Computed values

MACE-MPA-0 (machine-learned potential) gives SnCSi$_2$O$_8$ [Pm] a formation enthalpy of -1.73 eV/atom. DFT-r2SCAN predicts that Hf$_2$SnSiO$_8$ [I$\bar{4}$m2] (biaxially strained by +4.5% in the (100) plane, cell otherwise fixed) has a calculated band-gap energy of 3.24 eV. DFT-PBEsol gives Co$_5$Ni [P2/m] a length of lattice vector a of 4.252 angstrom, a b lattice parameter of 2.442 angstrom, a length of lattice vector c of 5.995 angstrom, a crystallographic density D$_x$ of 9.427 g/cm3, an average nearest-neighbor distance ⟨d$_{NN}$⟩ of 2.435 angstrom and a ∠(a, c) of the conventional cell of 90.26 °. revPBE predicts that LaGe2TaO8 [I-4m2] (remark: doubtful) has a directionally averaged hole effective mass (harmonic mean) of 0.942 m_e. PET-OMat-S (machine-learned potential) predicts that AgC$_{12}$ [P6/mmm] (remark: doubtful: it includes the strain energy of another functional's geometry) has a formation enthalpy of 0.08 eV/atom. DFT-PBE predicts that In$_2$ScAlO$_6$ [Cm] (-2% uniaxial deformation along [100]) (remark: doubtful) has a directionally averaged hole effective mass (harmonic mean) of 2.748 m_e. DFT (LDA) gives Mo$_4$S$_3$Se$_4$Te [Cm] (remark: doubtful: it includes the strain energy of another functional's geometry) a formation enthalpy of -0.75 eV/atom. DFT (LDA) predicts that Bi [Fm-3m] has an electronic density of states near the Fermi level (within about 0.2 eV) of 0.694 states/eV per atom and an average electron speed at the Fermi level of 13.21 10⁵ m/s.